Calculated properties

- LaAsS (space group Pnma): mBEEF (remark: doubtful) k at 589 nm 1.784
- Rb$_{2}$HgF$_{6}$ (space group Fm$\bar{3}$m): r²SCAN (remark: doubtful: two programs disagree under PBEsol) k at 589 nm 0.965
- Pb$_{3}$CdSe$_{4}$ (space group Amm2): TASK (remark: doubtful) k at 589 nm 0.086
- tetragonal Bi$_{4}$Ti$_{3}$O$_{12}$, 7.5 GPa: HSE k at 589 nm 0.000
- ZrTi$_{3}$Co$_{2}$Ge$_{2}$ (space group Pm): r²SCAN (remark: doubtful: two programs disagree under PBEsol) k at 589 nm 3.353
- In4AlP4Sb (space group Imm2), -1.5% biaxial strain in the (001) plane: GGA-PBEsol (remark: doubtful) k at 589 nm 0.534
- In3PAsSb (space group Pm), -3.6% uniaxial strain along [100]: HSE (remark: doubtful) k at 589 nm 0.732
- Ag$_{2}$Bi$_{2}$ZrO$_{4}$Se$_{2}$ (space group I4/mmm): HSE (remark: doubtful) k at 589 nm 0.188